[rev-vdW-DF2] reaction Co(CH3C(CH2)CH3)Cl* → CoCl* + CH3C(CH2)CH3* on Al/Co-terminated CoAl(110) (remark: the saddle has no imaginary mode on a rigid slab; the program warned about an electronic state): stretched Co-C bond length in the TS geometry (bond breaking) = 2.86 Å, net adsorbate charge at the transition state from Bader analysis = -1.24 e, ZPE correction to Ea,fwd = -0.04 eV